Computed values

Compound & System & Functional & Remark & (0/−) defect level below the bottom of the conduction band [eV] & (−/2−) defect level below the bottom of the conduction band [eV] & (0/2−) defect level above the top of the valence band [eV] & (0/−) defect level above the top of the valence band [eV] & (−/2−) defect level above the top of the valence band [eV] \\
\hline
O interstitial in amorphous InGaZnO$_4$ (cooling rate 3 K/ps) & where the defect of charge 0 is a peroxide species, first O coordinated to Ga at 1.93 and 1.94 Å, second to In at 2.25 Å and Zn at 2.38 Å & HSE06 (relaxed in HSE06) & a learned potential made the glass; not checked against measurements, and a related check on crystals missed; one site in one model & 0.55 & 1.10 & 1.77 & 2.05 & 1.50 \\